DFT results

PBE+D3 run on phosphorus, point defect Sb_{P} in a sheet, +0.8% in-plane biaxial strain, 6.25% Sb doping (remark: doubtful) finished: electron affinity = 4.0 eV
r2SCAN meta-GGA run on MgIn2HfO6 (P-3m1), (11-20) surface, 7.0 Å film finished: electron affinity = 3.7 eV